Simulation summary

PbAs2Te4 [C2/m, No. 12] by the RPA on the rivals' mixture (on r²SCAN's orbitals) -> energy above the rivals' mixture by the RPA 56 meV per atom
zeta′-Au5Sn by the RPA on the rivals' mixture (on r²SCAN's orbitals) -> energy above the rivals' mixture by the RPA -6 meV per atom